First-principles data

Formula, Space group, System, Theory, Result
MnWC₂, No. 194, -, DFT (PBEsol), bulk modulus 380 GPa
K₂HgSiTe₄, No. 121, "uniaxially strained by +1.5% along [001], zero transverse strain", DFT (PBEsol), calculated band gap 0.69 eV
ordered Hf₀.₂Zr₀.₈Zn, No. 123, "uniaxially strained by +1.6% along [100], zero transverse strain", PET-OMat-S (machine-learned potential), "energy relative to the unstrained cell 1.842 meV/atom; uniaxial stress, positive in tension 1.964 GPa"
C₁₀H₈Br₂Fe, No. 4, at 1 GPa, r2SCAN+D3(BJ), calculated band gap 3.10 eV